Simulation summary

According to transition-state theory on optB88-vdW//r2SCAN+rVV10 (no better than guessing on published processes), the initial uptake of RuO4 after the inhibitor hexafluoroacetylacetone (enol) (100 Pa; a layer with a one-molecule gap in each cell wherever it stays) on bare Ru(0001) versus amorphous SiO2 with 4.1 OH per nm² (precursor at 10 Pa) (remark: r2SCAN+rVV10 missed its lab check on sticking probabilities; first steps on ideal surfaces, not a film's selectivity; one patch of a glass that a learned potential made; the limits are for a further step that takes 1 s or no time; the slab has a lower form; this approach missed its lab check on selectivity; uptake on Ru(0001) may be too high) has a lower limit of log10 r_uptake(Ru(0001)) − log10 r_uptake(SiO2) at 150 °C of 10.1, a lower limit of log10 r_uptake(Ru(0001)) − log10 r_uptake(SiO2) at 250 °C of 9.0, a lower limit of log10 r_uptake(Ru(0001)) − log10 r_uptake(SiO2) at 350 °C of 8.2, a log10(uptake rate on Ru(0001) / uptake rate on SiO2) at 150 °C, upper limit of 22.2, a log10(uptake rate on Ru(0001) / uptake rate on SiO2) at 250 °C, upper limit of 21.1 and a log10(uptake rate on Ru(0001) / uptake rate on SiO2) at 350 °C, upper limit of 20.3.